Task: estimate the HSE06 result for Mg2NbZn3 (space group P4/mmm).
Answer: density of states within about 0.2 eV of the Fermi level 0.341 states/eV per atom, shear modulus (Hill average) 37.32 GPa, Young's modulus (Hill average) 95.90 GPa, elastic constant C11 144.9 GPa, elastic constant C12 33.91 GPa and elastic constant C13 58.28 GPa